- Pt, +2.4% (111) biaxial strain: MEAM (force field) energy relative to the unstrained cell 16.47 meV/atom, mean in-plane stress, positive in tension 6.931 GPa
- ZrY2O5 [No. 62], uniaxial strain ε = +3% along [001]: GGA-PBEsol energy relative to the unstrained cell 5.631 meV/atom, uniaxial stress, positive in tension 4.472 GPa
- CuPt-ordered GaAlAs2 [R3m], +2.4% uniaxial strain along [0001]: PET-OMAD-S (machine-learned potential) energy relative to the unstrained cell 4.763 meV/atom, uniaxial stress, positive in tension 2.764 GPa
- HfSi3CGe3 [Pmm2], -2% biaxial strain in the (100) plane: GGA-PBEsol energy relative to the unstrained cell 8.214 meV/atom, mean in-plane stress, positive in tension -3.379 GPa
- SnSi3 [P-4m2], -3% biaxial strain in the (001) plane: r2SCAN meta-GGA energy relative to the unstrained cell 20.24 meV/atom, mean in-plane stress, positive in tension -4.771 GPa
- AlGa5In2N8 [No. 8], +4.5% (100) biaxial strain: PET-OMat-S+D3(BJ) (machine-learned potential) energy relative to the unstrained cell 49.67 meV/atom, mean in-plane stress, positive in tension 13.28 GPa
- ZnMgSe2 [No. 8], uniaxial strain ε = -1.2% along [001]: PET-OMat-S (machine-learned potential) energy relative to the unstrained cell 0.642 meV/atom, uniaxial stress, positive in tension -0.669 GPa
- MoNb3Se8 [No. 25], -1.5% (010) biaxial strain: GGA-PBE (remark: doubtful: it includes the strain energy of another functional's geometry) energy relative to the unstrained cell 8.313 meV/atom
- TlMo3Te3 [No. 176], uniaxial strain ε = +1.5% along [11-20]: GGA-PBEsol energy relative to the unstrained cell 0.548 meV/atom, uniaxial stress, positive in tension 0.524 GPa
- NbHf3O8 [No. 115], +1.6% biaxial strain in (110), no Poisson relaxation: PET-MAD-S 1.6 (machine-learned potential) energy relative to the unstrained cell 7.823 meV/atom, mean in-plane stress, positive in tension 6.968 GPa
- hexagonal CdTe [No. 186], uniaxial strain ε = +1% along [1-100]: GGA-PBE energy relative to the unstrained cell 0.433 meV/atom, uniaxial stress, positive in tension 0.382 GPa
- SnHfSrBaO6 [No. 131], -4.5% biaxial strain in (001), no Poisson relaxation: PET-MAD-S 1.6 (machine-learned potential) energy relative to the unstrained cell 84.75 meV/atom, mean in-plane stress, positive in tension -24.38 GPa
- ZnHgTe2 [No. 156], -0.75% (0001) biaxial strain: PET-OMAD-S (machine-learned potential) energy relative to the unstrained cell 0.907 meV/atom, mean in-plane stress, positive in tension -0.641 GPa
- ZnS [P3m1], +2.4% uniaxial strain along [1-100]: PET-OMat-S (machine-learned potential) energy relative to the unstrained cell 3.422 meV/atom, uniaxial stress, positive in tension 2.248 GPa
- Sn4Ni3Pd [No. 6], +3% (100) biaxial strain: DFT-LDA (remark: doubtful) energy relative to the unstrained cell 7.719 meV/atom
- Pb8Se7Te [No. 12], +1% (100) biaxial strain: GFN1-xTB (tight binding) energy relative to the unstrained cell 1.230 meV/atom, mean in-plane stress, positive in tension 0.789 GPa